Simulation summary

CCHC(C)CHCCHC adsorbed on Ru(10-11)
functional: optB88-vdW//rev-vdW-DF2
remark: the same calculation in rev-vdW-DF2 missed its lab check
formation energy (against CH4(g) and H2(g)): 7.25 eV

F_O in a-InGaZnO4, at an O site originally bonded to In at 2.06 Å, Zn at 2.16 Å, In at 2.21 Å, In at 2.24 Å, Fermi level at the conduction band minimum, against ½F2 and ½O2
functional: hybrid DFT (HSE06)
remark: a learned potential made the glass; not checked against measurements; one site in one model
formation energy (charge +1): -0.92 eV

substitutional N on the O site in amorphous Ga-Zn-O (Ga:Zn = 5:1), at an O site originally bonded to Ga at 1.83 Å, Ga at 1.86 Å, Ga at 1.93 Å, Fermi level at the conduction band minimum, against ½N2 and ½O2
functional: DFT (r2SCAN)
remark: a learned potential made the glass; not checked against measurements, and a related check on crystals missed; one site in one model
formation energy (charge +1): 5.72 eV

Mo(N(CH3)2)3 adsorbed on Mo(110)
functional: rev-vdW-DF2
remark: this method missed its lab check
formation energy (against Mo(s), CH4(g), NH3(g) and H2(g)): 3.10 eV

BOC(CF3)(CHC(CF3)(O)) adsorbed on the Rh (111) facet
functional: rev-vdW-DF2
remark: this method missed its lab check
formation energy (against BH3(g), H2O(g), CH4(g), HF(g) and H2(g)): 6.08 eV